Simulation summary

monoclinic PbCr2O5 in P21/m by HSE06 (remark: not the ground state) => net moment 0.00 μB/atom